DFT results

r²SCAN+rVV10 predicts that the reaction Bi(CH3)3(g) → Bi(CH3)2* + CH3* (dissociative adsorption) at the two atoms of one dimer (bare As and bare As) on clean GaAs(001)-c(4×4)β (the dimer is the middle one of its block, 1.28 nm² cell) has a Bi-As distance at the transition state (a bond that the reaction forms) of 5.07 Å, a C-As distance at the transition state (a bond that the reaction forms) of 2.30 Å, a Bi-C distance at the transition state (a bond that the reaction breaks) of 2.83 Å and a lower bound on the transition state's imaginary frequency of 524 cm-1.